DFT results

slab model of the monoclinic HfO2 (011) surface (P21/c, free-standing, 8 cation layers), oxygen replaced with nitrogen on both faces, 1 × (3 out, 2 in) per face per 37 Å² cell by r²SCAN+rVV10 (remark: not checked against measurements; the k-mesh can miss a band edge) → electron affinity measured from the bulk EC to the mean of the two surface vacuum levels 0.79 eV